DFT results

[DFT (PBEsol)] intermetallic CrPd6Zn (space group Pmmm, No. 47), Au_Zn center, 1 out of 4: average DOS within approximately ±0.4 eV of the Fermi level = 1.030 states/eV per atom, total spin moment per cell = 0.000 Bohr magnetons, maximum local spin moment = 2.776 Bohr magnetons
[DFT (PBEsol)] nickel copper tin antimonide (Ni2Cu4SnSb7) (space group Pm, No. 6): volume = 19.8 Å³ per atom
[hybrid DFT (HSE06)] rubidium thallium indium bromide (RbTl2InBr4) (space group P2/m, No. 10): calculated largest spacing between adjacent energy levels near the Fermi level = 2.448 eV, calculated occupied-unoccupied gap = 2.448 eV
[mBEEF] titanium aluminum phosphide (Ti6Al2P) (space group P-62m, No. 189), neutral P_Al center, 54-atom supercell: average DOS within approximately ±0.4 eV of the Fermi level = 0.829 states/eV per atom
[PET-OMat-S (machine-learned potential)] UAu2 (space group P6/mmm), (10-10) surface, 12.4 Å film (remark: not the ground state): surface energy γ = 1.28 J/m^2
[DFT (r2SCAN)] zirconium tantalum niobium germanide (Zr2TaNbGe2) (space group Immm, No. 71): volume = 18.6 Å³ per atom
[DFT (r2SCAN)] intermetallic PdCuGa, (100) slab, ~8 Å thick: average DOS within approximately ±0.2 eV of the Fermi level = 0.465 states/eV per atom
[HISS] HfTiSi2O8 (010) (space group Immm, No. 71), 9.4 Å thick film (remark: doubtful: it includes the strain energy of another functional's geometry): surface energy γ = 1.16 J/m^2